DFT results

Calculations on a Ni-for-Rh substitution in IrRh₂Co₄ (space group C2/m) (1 in 10) with PBEsol yield an electronic DOS in a window of about ±0.4 eV centered on the Fermi energy of 1.410 states/eV per atom, a spin polarisation in the vicinity of the Fermi level of -18.72 %, a total spin magnetic moment of the cell of 35.94 μB and a maximum site-projected spin moment of 1.727 μB.